At the r²SCAN molecular dynamics level, one impact of a neutral 35 eV Ar atom on rearranged form of amorphous SiO2 with F (incident along the normal, aimed at a point 0.1 Å from the middle of the widest gap between the top atoms, on a line that passes 1.84 Å from F 0.5 Å below the top and 1.56 Å from O 1.2 Å below the top, slab at 0 K) (remark: not checked against measurements; the total energy wasn't well conserved; one trajectory, not a mean; a learned potential made the glass) shows an outgoing kinetic energy of the scattered argon projectile of 1.53 eV and a retained energy fraction of reflected Ar of 4.4 %.

At the r²SCAN molecular dynamics level, one impact of a neutral 35 eV Ar atom on pristine monoclinic HfO2(-111) (incident along the normal, aimed at a point 0.1 Å from the highest atom, which is O, on a line that passes 0.10 Å from O at the top and 1.82 Å from Hf 0.9 Å below the top, slab at 0 K) (remark: not checked against measurements; one trajectory, not a mean) shows an outgoing kinetic energy of the scattered argon projectile of 0.66 eV, a retained energy fraction of reflected Ar of 1.9 %, an outgoing angle of the reflected argon atom with respect to the surface normal of 14 deg and an angle through which the reflected Ar projectile is deflected from its original direction of 166 deg.

According to PBEsol molecular dynamics, one impact of a neutral 5 eV Ar atom on graphite (0001) (approach at 60° from perpendicular, extrapolated incoming path passing two first-layer C atoms at 1.74 and 1.03 Å, target temperature 0 K) (remark: not checked against measurements; one trajectory, not a mean) has an outgoing kinetic energy of the scattered argon projectile of 3.83 eV and a retained energy fraction of reflected Ar of 76.7 %.

According to PBEsol molecular dynamics, one impact of a neutral 15 eV Ar atom on MoS2 in the monolayer limit (incident along the normal, on a line that passes 1.44 Å from S at the top and 1.89 Å from S at the top, slab at 0 K) (remark: not checked against measurements; one trajectory, not a mean) has an outgoing kinetic energy of the scattered argon projectile of 5.04 eV and a retained energy fraction of reflected Ar of 33.6 %.

At the r²SCAN molecular dynamics level, one impact of a neutral 25 eV Ar atom on pristine Ru(0001) (normal incidence, aimed 0.1 Å from the topmost Ru atom, impact parameters 0.10 Å to top-layer Ru and 1.48 Å to Ru lying 2.0 Å below the top, slab temperature 0 K) (remark: not checked against measurements; one trajectory, not a mean) shows an outgoing kinetic energy of the scattered argon projectile of 7.12 eV, a retained energy fraction of reflected Ar of 28.5 %, an outgoing angle of the reflected argon atom with respect to the surface normal of 10 deg and an angle through which the reflected Ar projectile is deflected from its original direction of 170 deg.

At the r²SCAN molecular dynamics level, one impact of a neutral 25 eV Ar atom on pristine Cu(111) (incident along the normal, on a line that passes 1.39 Å from Cu at the top and 1.43 Å from Cu at the top, slab at 0 K) (remark: not checked against measurements; one trajectory, not a mean) shows an outgoing kinetic energy of the scattered argon projectile of 1.26 eV, a retained energy fraction of reflected Ar of 5.1 %, an outgoing angle of the reflected argon atom with respect to the surface normal of 5 deg and an angle through which the reflected Ar projectile is deflected from its original direction of 175 deg.

According to r²SCAN molecular dynamics, one impact of a neutral 50 eV Ar atom on clean Si(100) surface with the p(2×2) buckled-dimer reconstruction (incident along the normal, on a line that passes 1.79 Å from Si at the top and 0.84 Å from Si 1.4 Å below the top, slab at 0 K) (remark: not checked against measurements; one trajectory, not a mean) has an outgoing kinetic energy of the scattered argon projectile of 3.41 eV, a retained energy fraction of reflected Ar of 6.8 %, an outgoing angle of the reflected argon atom with respect to the surface normal of 39 deg and an angle through which the reflected Ar projectile is deflected from its original direction of 141 deg.

At the r²SCAN molecular dynamics level, one impact of a neutral 50 eV Ar atom on rearranged amorphous Si3N4 with F and NH (incident along the normal, on a line that passes 1.77 Å from H 0.7 Å above the top and 1.30 Å from N at the top, slab at 0 K) (remark: not checked against measurements; the total energy wasn't well conserved; one trajectory, not a mean; a learned potential made the glass) shows an outgoing kinetic energy of the scattered argon projectile of 2.83 eV and a retained energy fraction of reflected Ar of 5.7 %.